Calculations on the reaction O-H* + HfCp2Cl2 → O-Hf(C5H5)Cl2* + CpH (HfCp2Cl2 = dichlorobis(cyclopentadienyl)hafnium) at a full inhibitor layer of bis(dimethylamino)dimethylsilane (bound by SiMe2(NMe2)2 + H* → SiC4H12N* + C2H7N; 2.1 per nm²), less one molecule per cell, on amorphous SiO₂ with 4.1×10¹⁴ OH/cm² (1.45 nm² cell, gas at 10 Pa) with transition-state theory on rev-vdW-DF2//r²SCAN+rVV10 (remark: not checked against measurements; one patch of a glass that a learned potential made; the reference layer relaxed to a lower form; the slab has a lower form; with estimated vibrations) yield a log10 of the net rate per site in s⁻¹ at 150 °C, ignoring competing reactions of -10.3, a log10 of the net rate per site in s⁻¹ at 250 °C, ignoring competing reactions of -8.6 and a log10 of the net rate per site in s⁻¹ at 350 °C, ignoring competing reactions of -7.5.